Computed values

unsupported 6-cation-layer (100) slab cleaved from ferroelectric o-ZrO2 (Pca21), c-axis polarization, clean 1×2 cell, 2 substitutional Lu on Zr and 1 O vacancy per 51 Å² cell, dopants at mid-thickness / r2SCAN+rVV10 (remark: not checked against measurements; the doped film is only metastable) / average ECN of Lu: 5.9 / mean lutetium bond length ⟨d⟩: 2.176 Å / mean Bader charge q_B of lutetium: 2.09 e / Lu–Lu nearest-neighbour separation: 3.75 Å / min. V_O–Lu spacing: 2.17 Å / mean Δ(bond vector) far from dopants: 0.12 Å